First-principles data

r2SCAN ΔSCF on r2SCAN+rVV10 geometries gives a B atom (bonded to 3 Cl, and to O of the surface) of intact adsorbed BCl3 on bare a-Al2O3 (at a coverage of 0.90/nm²) (remark: its lab check passed, but had no case like this; one small patch, and a learned potential made the glass; at best metastable, as a reacted form is lower; a bond of the surface opens) a B 1s BE (vs. E_vac of the adsorbate-free surface, one-point calibration to experiment) of 199.18 eV.
PBEsol ΔSCF on r2SCAN+rVV10 geometries gives a B atom (in B2H6; bonded to 3 H, and to O and 2 Mg of the surface) of reacted B2H6 (rearranged) on clean (100)-oriented MgO surface (at a coverage of 0.71/nm²) (remark: its lab check passed, but had no case like this; other products may be lower) a B 1s BE (vs. E_vac of the adsorbate-free surface, one-point calibration to experiment) of 195.11 eV.
HSE06 ΔSCF on r2SCAN+rVV10 geometries gives a B atom (in BH3; bonded to 3 H, and to 2 Si of the surface) of reacted BH3 (inserted into a surface Si-Si bond) on chlorine-passivated Si(100)-2×1 surface with a single Cl on every dimer atom (at a coverage of 0.85/nm²) (remark: its lab check passed, but had no case like this; other products may be lower) a B 1s BE (vs. E_vac of the adsorbate-free surface, one-point calibration to experiment) of 193.64 eV.